an O vacancy near the interface of Hf0.5Zr0.5O2/SiO2 on Si(001), 1.7 Å into the amorphous Hf0.5Zr0.5O2 from interface 2, the first interface of SiO2 with Hf0.5Zr0.5O2, at a site bonded to 3 Hf by TASK (remark: one site in one model; shallow levels aren't counted; a lower structure may be missing) => stable charge state q for EF = EV (Si) 2 e, equilibrium charge state at EF = EC in Si 0.00 e
amorphous oxide with a metal composition of In:Ga:Zn = 1:3:6, In atom (with a share of the trapped electrons; neighbours O at 2.15, 2.25, 2.27 and 2.55 Å; nearest metal Zn at 2.73 Å; 1.64 Å from the defect) at an O vacancy with one H 3.6 Å away (charge -1; as H on metal; the missing O was bonded to 4 Zn; the metals nearest to the vacant site are Zn at 1.6 Å, In at 1.6 Å, Zn at 1.9 Å, Zn at 3.3 Å and Zn at 3.5 Å) by LAK on r2SCAN geometries (remark: such values missed their lab check, which had only other elements; a learned potential made the glass; metals trap two of the electrons, and in HSE06 such forms are almost never as stable as charge +1) => indium-115 quadrupolar coupling C_Q -311 MHz, EFG asymmetry parameter η 0.22
hydroxyl-terminated β-Ga2O3(010), 5.8 terminal OH and 5.8 bridging OH per nm², reaction O-H* + O-Ga(OH)2* → (O)2Ga(OH)* + H2O (condensation; following O-H* + GaMe3 → O-GaMe2* + CH4 and then O-GaMe2* + H2O → O-GaMe(OH)* + CH4 and then O-GaMe(OH)* + H2O → O-Ga(OH)2* + CH4; the grafted Ga is bonded to one O and one OH of the surface), surface supercell of 1.37 nm² by RPBE//r2SCAN+rVV10 (remark: not checked against measurements; a higher saddle may lie on the way; may be largely strain) => activation energy 0.46 eV, reverse barrier from the adsorbed products 0.04 eV
stepped silicon (001)-(2×1) surface, rebonded SB edge structure, all other surface sites capped by H, reaction SiH3Cl(g) → SiH2Cl* + H* (dissociative adsorption) at the two atoms of the upper terrace's last dimer (bare Si and bare Si), surface supercell of 4.73 nm² by transition-state theory on HSE06-D3(BJ)//r2SCAN+rVV10 (remark: r2SCAN+rVV10 missed its lab check on barriers) => lg(k/s⁻¹), adsorbed state → TS, at 800 °C 9.7, lg(k/s⁻¹), adsorbed state → TS, at 1000 °C 9.9
bare, unpassivated (001) surface of the C54 polymorph of TiSi2, C atom (in C2H6Al; bonded to 3 H and Al) of reacted AlHMe2 (split into C2H6Al (on Si and Ti) and H (on Si and Ti)), θ = 0.64 nm⁻² by PBEsol ΔSCF on r2SCAN+rVV10 geometries (remark: its lab check passed, but had no case like this; the thin slab distorts; the surface is metastable, as it has a lower form; other products may be lower) => C 1s binding energy (referenced to the Fermi level, calibrated to one measured line) 284.17 eV
the aqueous oxidation of the Si-Si bond of SiF3-SiH2BH3⁻ (a cluster model of boron-doped silicon) by H2O2, 3 further explicit waters, etchant at 1 mol/L, multistep oxidation by ωB97M-V/SMD//B3LYP-D4 (remark: this method missed its lab check) => E_elec(RC) rel. to isolated reactants -25.3 kJ mol⁻¹, electronic energy of the first transition state (Si–O bond formation with hydrogen transfer) with respect to the isolated reactants -0.1 kJ mol⁻¹, electronic energy change on forming the intermediate adduct from the isolated reactants 0.3 kJ mol⁻¹, second-TS electronic energy referenced to the separated reactants, Si-O forms, Si-Si breaks, O-O breaks and H transfer 27.9 kJ mol⁻¹, electronic energy ΔE of the product complex referenced to the free reactants -553.1 kJ mol⁻¹
amorphous oxide with a metal composition of In:Ga:Zn = 1:2:1, O atom (bonded to 2 Ga and 1 Zn; 3.81 Å from the defect) at an O vacancy (charge +2; the missing O was bonded to 1 In, 2 Ga and 1 Zn; nearest metals In at 2.2 Å, Ga at 2.3 Å, Ga at 2.3 Å, Zn at 2.4 Å and Ga at 3.2 Å) by LAK on r2SCAN geometries (remark: such values missed their lab check; a learned potential made the glass; includes a lasting rearrangement of the glass) => NQCC C_Q for ¹⁷O 5.17 MHz
Si–O bond cleavage in Si(OH)F2-OSiH3 (a cluster model of SiO2) by HF in aqueous solution, 2 extra explicit H2O, [etchant] = 1 M, associative pathway by ωB97M-V/SMD//B3LYP-D4 (remark: this method missed its lab check; in ωB97M-V/SMD it lies below a neighboring minimum, so is no barrier from that side) => Gibbs energy ΔG of transition state 2 (transfer of hydrogen) relative to the infinitely separated reactants at 25 °C 24.9 kJ mol⁻¹